DFT results

At the DFT (LDA) level, Sc2In4Te3S5 [Pm] (remark: doubtful: it includes the strain energy of another functional's geometry) shows a ΔH_mix relative to ScIn2Te4 (R-3m) and ScIn2S4 (R-3m) of 3.240 meV/atom.
According to GAM, Sc2In4Te5S3 [Pm] (remark: doubtful: it includes the strain energy of another functional's geometry) has a ΔH_mix relative to ScIn2Te4 (R-3m) and ScIn2S4 (R-3m) of 25.35 meV/atom.